First-principles data

Within r2SCAN, a Σ9 [1-10] (11 11 -1)//(-1-11) asymmetrical tilt boundary in FCC Cu (remark: not checked against measurements) is found to have a W_sep referenced to bulk-cut surfaces after relaxation of 2.51 J/m^2 and a work of separation of the perfect crystal along the grain boundary planes of 3.40 J/m^2. Within r2SCAN, the Σ99 (771)[1-10] symmetric tilt grain boundary in rock-salt MgO (remark: not checked against measurements; a lower structure may exist; may depend on the cell's size) is found to have a W_sep referenced to bulk-cut surfaces after relaxation of 3.95 J/m^2.